First-principles data

- SnO2 (P42/mnm) doped on the Sn site at an atomic ratio Mo/(Mo+Sn) of 6.25% (1.7×10²¹ cm⁻³), periodically repeated neutral dopants, lattice constants fixed at the undoped r2SCAN values, no SOC: LAK on r²SCAN geometries (remark: not checked against measurements) calculated mean energy of the lowest majority-spin Mo d level in the gap (above the valence band edge) 1.23 eV, calculated bottom of the lowest majority-spin Mo d level in the gap (above the valence band edge) 1.16 eV, calculated top of the lowest majority-spin Mo d level in the gap (above the valence band edge) 1.29 eV, filling of the lowest majority-spin Mo d level in the gap 100 %, share on Mo of the lowest majority-spin Mo d level in the gap 77 %